According to DFT (PBE), CdGeH2O4 (Pm, #6) (remark: doubtful: it includes the strain energy of another functional's geometry) has a heat of formation of -1.17 eV atom⁻¹.

According to DFT (PBEsol), ZrVC2 (R-3m) (remark: doubtful: it includes the strain energy of another functional's geometry) has a heat of formation of -0.62 eV atom⁻¹.